DFT results

| Formula | Symmetry | Functional | Eg^dir − Eg (DD-r2SCANH) [eV] |
|---|---|---|---|
| YOBr (yttrium oxide bromide) | P4/nmm, No. 129 | DD-r2SCANH with spin-orbit coupling | 0.00 |
| La₂O₂Te (lanthanum oxytelluride) | I4/mmm, No. 139 | DD-r2SCANH with spin-orbit coupling | 0.18 |
| NaLi(N₃)₂ | P1̄, No. 2 | DD-r2SCANH | 0.34 |
| RbAsSe₂ | Cc, No. 9 | DD-r2SCANH with spin-orbit coupling | 0.20 |
| Li₂BaSiS₄ | I4̄2m, No. 121 | DD-r2SCANH with spin-orbit coupling | 0.00 |
| CaBiO2I | I4mm | DD-r2SCANH with spin-orbit coupling | 0.18 |
| Sr3Sc2O5Cl2 | I4/mmm | DD-r2SCANH with spin-orbit coupling | 0.27 |
| Na₂TlGe₃Cl₉ | P3c1, No. 158 | DD-r2SCANH with spin-orbit coupling | 0.00 |
| cesium silver molybdenum sulfide CsAgMoS₄ | I4̄, No. 82 | DD-r2SCANH with spin-orbit coupling | 0.17 |
| silver beryllium indium telluride AgBe₂InTe₄ | I4̄, No. 82 | DD-r2SCANH with spin-orbit coupling | 0.02 |
| silver lead bromide AgPbBr₃ | R3c, No. 161 | DD-r2SCANH with spin-orbit coupling | 0.07 |
| sodium barium phosphide NaBaP | P6̄2m, No. 189 | DD-r2SCANH with spin-orbit coupling | 0.00 |